| compound | symmetry | system | method | remark | volume [Å³/atom] |
|---|---|---|---|---|---|
| Pb$_3$SSn$_3$Te$_5$ | Cm | - | PBEsol | - | 30.8 |
| Sb$_4$Te$_3$ | R$\bar{3}$m | -3% axial strain in the [11$\bar{2}$0] direction | LDA | doubtful: it relaxed to a cell whose proportions differ from the given one's by over 8% | 30.6 |